Q: What does DFT (PBE) give for β-silicon nitride (-1.6% biaxial strain parallel to (0001)) (remark: doubtful: it includes the strain energy of another functional's geometry)?
A: The strain energy Es is 24.13 meV atom⁻¹.

Task: estimate the PET-OMAD-S (machine-learned potential) result for a sheet of TaWSe4 (+0.75% biaxial strain in its plane).
Answer: strain energy Es 1.397 meV atom⁻¹ and mean in-plane 2D stress (positive = tensile) 0.912 N/m